DFT results

1. Ge3SnSi2N8 in Pm, no. 6: DFT (LDA) E_f -0.66 eV per atom
2. AlTaO4 in I41md: DFT (PBEsol) E_f -2.99 eV per atom